Calculated properties

formula & symmetry & case & functional & remark & result \\
\hline
rhombohedral NaS2Tb(11-20) surface & R-3m, No. 166 & 7.9-Å-thick slab & PBEsol & - & VBM depth below vacuum 3.9 eV \\
A15 triniobium aluminide & Pm-3n, No. 223 & substitutional Ag impurity at the Nb site, 1 out of 24 & OFR2 & doubtful: it includes the strain energy of another functional's geometry & substitution energy 0.3 eV \\
Heusler AlPd2Ti(110) surface & Fm-3m, No. 225 & 15.3-Å-thick slab & SevenNet-l3i5 (machine-learned potential) & - & surface energy γ 1.3 J m-2 \\
wolframite-type scandium niobate & - & substitutional Re impurity at the Nb site, 1 out of 4 & PBEsol & - & net magnetic moment of the simulation cell (spin only) 2 μB; maximum site-projected spin moment 0.939 μB \\
monoclinic CoFe3Ni6 & P2_1/m, No. 11 & - & MEAM (force field) & - & lowest zone-centre optic mode frequency (negative when imaginary) 112.8 1/cm \\
orthorhombic Ag2BiIn4SbTe4 & C222, No. 21 & - & BEEF-vdW & - & Voigt–Reuss–Hill shear modulus 12.75 GPa; VRH Young's modulus 33.67 GPa; highest Γ-point phonon frequency of the simulation cell 159.9 1/cm; Poisson's ratio ν_H in the Hill approximation 0.320; polycrystalline longitudinal elastic wave velocity v_l 2.929 km/s; transverse wave speed c_T in a polycrystalline solid 1.506 km/s \\
monoclinic ordered Zn0.9375Cd0.0625S0.625Te0.375 & Cm, No. 8 & near configuration & PBEsol & - & energy of the pair relative to the two isolated defects -0.014 eV \\
hexagonal C2InSiTi4(11-20) surface & P-6m2, No. 187 & 6.1-Å-thick slab & r²SCAN+SOC & doubtful: it includes the strain energy of another functional's geometry & surface energy γ 2.3 J m-2 \\
Pd6AgBi & P4/mmm & neutral Bi vacancy, 32-atom cell, from the pure elements & r2SCAN & - & formation energy E_f 2.9 eV \\
monoclinic HfTa2Te6 & C2/m, No. 12 & nanosheet, layer number N = 1 & r²SCAN+D3(BJ) & - & cleaving energy 0.4 J m-2 \\
PtB & P-3m1 & (10-10) surface, 13.3 Å film & r2SCAN & doubtful & vacuum work function 5.4 eV \\
orthorhombic Ge6Nb2Ti & C222, No. 21 & substitutional Sn impurity at the Ge site (next to 5 Ge, 2 Nb and 3 Ti), 1 out of 24 & r2SCAN & - & D(E) averaged from about 0.4 eV below to about 0.4 eV above E_F 0.317 states/eV per atom \\